DFT results

At the r2SCAN+U level, La2Cu2O5 [P-1] shows a max. atomic-sphere spin moment ms of 0.63 μB. According to r2SCAN+U, Fe1 O6 Os1 Rb1 [P312] has a max. atomic-sphere spin moment ms of 3.92 μB. According to r2SCAN, Y2FePdC [P4/mmm] has a max. atomic-sphere spin moment ms of 1.97 μB. According to r2SCAN+rVV10, Ti3VS8 [R-3m] has a max. atomic-sphere spin moment ms of 1.01 μB. At the r2SCAN level, Eu1 Ga2 [P6/mmm] shows a max. atomic-sphere spin moment ms of 6.82 μB. At the r2SCAN+U level, Cs2 F6 Fe1 Tl1 [Fm3̄m] shows a max. atomic-sphere spin moment ms of 4.08 μB. At the r2SCAN+U level, Cu1 Ge1 Mg1 O4 [Imma] shows a max. atomic-sphere spin moment ms of 0.71 μB and a total energy of the lowest non-AM ordering minus that of the lowest AM ordering of -13 meV per magnetic atom. At the r2SCAN+U level, O12 Pb1 U4 [C2/m] shows a max. atomic-sphere spin moment ms of 0.90 μB, an average spin splitting within 1 eV below the valence band maximum of 0.006 eV, a mean spin splitting ⟨ΔEs⟩ of the empty bands (lowest 1 eV) of 0.006 eV and a total energy of the lowest non-AM ordering minus that of the lowest AM ordering of 0.1 meV per magnetic atom.